Calculated properties

At the r2SCAN+rVV10 level, a freestanding (011)-oriented ZrO2 thin film 6 cation layers thick, cut from the ferroelectric orthorhombic Pca2_1 phase (bulk P ∥ c, clean slab) (remark: not checked against measurements; it may have no barrier to the lower form; only metastable) shows a mean bond length of O bound to 2 cations (at the polarization's positive face) of 2.01 Å, a mean Bader charge of O bound to 2 cations (at the polarization's positive face) of -1.26 e, a mean bond length of O bound to 3 cations (at the polarization's positive face) of 2.16 Å and a mean Bader charge of O bound to 3 cations (at the polarization's positive face) of -1.34 e.